Calculated properties

In experiments on LiF (Fm-3m), the surface energy is 0.34 J/m² (single crystal, solid-vapour). Calculations on the wurtzite lithium fluoride(101̄0) surface [P6₃mc] with DFT (r2SCAN) yield a surface energy per unit area of 0.57 J/m². Calculations on the Heusler Ru₂TaAl(100) surface with DFT (r2SCAN) yield a surface energy per unit area of 3.35 J/m².